DFT results

Mo(NH₃)I₃ adsorbate on the mixed molybdenum/nitrogen termination of beta-Mo₂N(001) by r²SCAN+rVV10//rev-vdW-DF2 (remark: the same calculation in rev-vdW-DF2 missed its lab check; may include the slab's own magnetism; close to its periodic image, so may depend on the cell's size; some starts fell apart, so it may be short-lived) => formation energy (against Mo(s), HI(g), NH3(g) and H2(g)) -6.67 eV
shorted metal-ferroelectric-metal structure of Pca2_1 Hf₀.₅Zr₀.₅O₂(001) with Ti-terminated TiN(111) as top and bottom electrodes, 8 cation planes thick, ordered alloy, rock-salt TiN strained to fit the film, abrupt single-domain model, polarization counted from cubic fluorite, with 1/2 O removed and 1/2 N added for each outermost cation at its top interface, polarized away from the top interface, planes counted from the interface that the polarization points away from by r²SCAN+rVV10 (remark: not checked against measurements; the film became distorted at an interface) => mean cation Bader charge in cation plane 1 2.28 e, mean cation Bader charge in cation plane 2 2.67 e, mean cation Bader charge in cation plane 3 2.67 e, mean cation Bader charge in cation plane 4 2.67 e, mean cation Bader charge in cation plane 5 2.67 e, mean cation Bader charge in cation plane 6 2.64 e
NH₂/NH-terminated β-Si₃N₄(0001) (6.0 NH₂ nm⁻², 6.0 NH nm⁻²), band of the Si-N stretch of NH2 bonded to Si (mixed with the motion of the slab's own bonds; 6 modes per cell) at the reacting site before the step N-MoF5* + NH3 → N-MoF4(NH2)* + HF (earlier: MoF6 binds at N-H and loses F as HF; one surface proton had also moved), simulation cell of 1.5 nm² by rev-vdW-DF2 (remark: such values missed their lab check in r2SCAN+rVV10; less sure, as it couples to atoms that were held) => harmonic wavenumber (intensity-weighted mean) 844 cm-1
added Au atom in a-Pd₈₀Si₂₀, largest interstitial voids as initial sites, relaxed, arithmetic mean over sites by r2SCAN meta-GGA (remark: a learned potential made the glass) => Bader charge of Au (at rest) -0.30 e, Bader volume of Au (at rest) 17.7 Å³, magnetic moment of Au (at rest) 0 μB, distance from Au to its nearest atom (at rest) 2.56 Å
monolayer NbOClBr in the NbOI₂ structure with alternating Cl and Br bridges and metal–metal dimers across the Cl bridges, uniform polarization reversal at fixed lattice, at the transition state by r²SCAN+rVV10 (remark: not checked against measurements) => shortest Nb-O distance (Nb with 6 neighbors) 1.82 Å, longest Nb-O distance (Nb with 6 neighbors) 2.05 Å, shortest Nb-Cl distance (Nb with 6 neighbors) 2.44 Å, longest Nb-Cl distance (Nb with 6 neighbors) 2.45 Å, Nb-Br distance (Nb with 6 neighbors) 2.67 Å
(110) surface of molybdenum, initially bare, with 7.2 chlorine atoms added per square nanometer, recoil ejection of Cl from the surface, outermost Cl atom with 3 Cl-Mo bonds to the surface, 4.51 eV recoil along the outward surface normal, 0.84 nm² cell, 0 K, single trajectory by r²SCAN molecular dynamics (remark: the fragment may still share charge with the slab where its flight was stopped) => rise of the Cl (at 10.47 fs) 0.51 Å, rise of the Cl (at 22.95 fs) 1.04 Å, rise of the Cl (at 37.62 fs) 1.57 Å, rise of the Cl (at 51.96 fs) 2.01 Å, rise of the Cl (at 71.99 fs) 2.54 Å, rise of the Cl (at 94.9 fs) 3.07 Å
monoclinic zirconium dioxide in P2₁/c, Ge substituting for Zr paired with C substituting for O, charge state +1, total spin 1/2, O site with CN = 4 (avg. O–Zr 2.21 Å), point group ≈ C1 by HSE06 hybrid DFT (remark: this charge is never the stable one) => net spin on all the C atoms 0.72 electrons, net spin on all the Ge atoms 0.01 electrons, net spin on all the O atoms 0.22 electrons, net spin on all the Zr atoms 0.04 electrons
the gas-phase protolysis Pt(CH3)2(cod) + CH3CH2OH → Pt(CH3CH2O)(CH3)(cod) + CH4, cod: 1,5-cyclooctadiene by transition-state theory with Eckart tunneling on ωB97M-V//ωB97X-D3(BJ) (remark: this method missed its lab check on rates) => log10 of the reaction probability per collision (100 °C, high-pressure limit) -23.0, log10 of the reaction probability per collision (200 °C, high-pressure limit) -19.7, log10 of the reaction probability per collision (300 °C, high-pressure limit) -17.4, log10 of the reaction probability per collision (400 °C, high-pressure limit) -15.8
amorphous In-Ga-Zn-O (In:Ga:Zn = 10:1:1), In atom (bonded to 4 O; to 5 O without the defect; 2.52 Å from the defect) at an O vacancy holding one H (charge -1; as H on metal; the missing O was bonded to 4 In; nearest metals In at 2.0 Å, In at 2.5 Å, In at 2.5 Å, Ga at 2.7 Å and In at 3.2 Å) by r2SCAN meta-GGA (remark: not checked against measurements; a learned potential made the glass; it may ionize in a larger cell; metals trap two of the electrons, and in HSE06 such forms are almost never as stable as charge +1; includes a lasting rearrangement of the glass; without the cell's charged background, about 0.2 eV higher per unit of positive charge; with the core hole its sign may differ) => initial-state In 1s binding-energy shift (relative to its element's mean in the defect-free film) 0.53 eV, initial-state In 1s binding-energy shift (relative to the same atom without the defect) 0.10 eV
OH-functionalized amorphous SiO₂ (4.1 groups/nm²), reaction O-H* + O-Zr(NEt2)3* → (O)2Zr(NEt2)2* + HNEt2 (later ligand exchange; following O-H* + Zr(NEt2)4 → O-Zr(NEt2)3* + HNEt2; the grafted Zr is bonded to one O of the surface), simulation cell of area 1.45 nm² by transition-state theory on HSE06-D3(BJ)//r²SCAN+rVV10 with a ωB97M-V cluster correction (remark: r2SCAN+rVV10 missed its lab check on barriers; may be largely strain; one patch of a glass that a learned potential made) => log10 of the rate constant of crossing the barrier in s⁻¹ (100 °C) 11.8
the reaction TiI4* + SiI3* → TiI3* + SiI4* on Si/Ti-terminated C54-TiSi2(131) (axes a < b < c) by harmonic transition-state theory on r²SCAN+rVV10//rev-vdW-DF2 (remark: the same calculation in rev-vdW-DF2 missed its lab check on barriers; only an estimate, as no saddle converged; a reactant or product has no intact minimum) => log10 of the forward rate constant in s⁻¹ (200 °C, per site at unit coverages) -0.7, log10 of the forward rate constant in s⁻¹ (300 °C, per site at unit coverages) 1.6, log10 of the forward rate constant in s⁻¹ (400 °C, per site at unit coverages) 3.2
dissociation of adsorbed CH₂CN into adsorbed CHCN and H on the Al/Ru-terminated RuAl(110) surface by RPBE//rev-vdW-DF2 (remark: not checked against measurements) => reaction energy (each species adsorbed separately) 0.26 eV